Computed values

We ran r²SCAN on La5PtIn2 in Pbam and found that its mean Bader charge (La) is 1.15 e, its mean Bader charge (Pt) is -2.21 e and its mean Bader charge (In) is -1.78 e. When CuAg$_{14}$In in No. 38 is calculated with r²SCAN, the mean Bader charge (Cu) is 0.05 e, the mean Bader charge (Ag) is -0.04 e and the mean Bader charge (In) is 0.44 e. When LaPd$_6$Te$_2$ in No. 107 is calculated with r²SCAN, the mean Bader charge (La) is 1.47 e, the mean Bader charge (Pd) is -0.30 e and the mean Bader charge (Te) is 0.18 e. When Y$_6$CuAg$_5$ in No. 71 is calculated with r²SCAN, the mean Bader charge (Y) is 1.58 e, the mean Bader charge (Cu) is -1.55 e and the mean Bader charge (Ag) is -1.58 e. We ran r²SCAN on antiperovskite Ca$_3$SnN and found that its mean Bader charge (Ca) is 1.37 e, its mean Bader charge (Sn) is -2.09 e and its mean Bader charge (N) is -2.01 e. We ran r²SCAN on BaRh$_4$P$_2$ in No. 136 and found that its mean Bader charge (Ba) is 1.20 e, its mean Bader charge (Rh) is -0.14 e and its mean Bader charge (P) is -0.33 e. We ran r²SCAN on Ga2Si2O7 in C2/m and found that its mean Bader charge (Ga) is 2.06 e, its mean Bader charge (Si) is 3.34 e and its mean Bader charge (O) is -1.54 e. When Rb$_2$H$_7$P$_3$O$_9$ in No. 2 is calculated with r²SCAN, the mean Bader charge (Rb) is 0.91 e, the mean Bader charge (H) is 0.13 e, the mean Bader charge (P) is 3.66 e and the mean Bader charge (O) is -1.52 e. We ran r²SCAN on Ru$_2$Pt in No. 139 and found that its mean Bader charge (Ru) is 0.19 e and its mean Bader charge (Pt) is -0.38 e. When (NH4)4P2O7 in C2/c is calculated with r2SCAN+rVV10, the mean Bader charge (N) is -1.25 e, the mean Bader charge (H) is 0.51 e, the mean Bader charge (P) is 3.86 e and the mean Bader charge (O) is -1.56 e. When La3Ru3Zn8 in Immm is calculated with r²SCAN, the mean Bader charge (La) is 1.38 e, the mean Bader charge (Ru) is -0.82 e and the mean Bader charge (Zn) is -0.21 e. When Zr$_2$TaZn in No. 47 is calculated with r²SCAN, the mean Bader charge (Zr) is 0.96 e, the mean Bader charge (Ta) is -0.88 e and the mean Bader charge (Zn) is -1.04 e.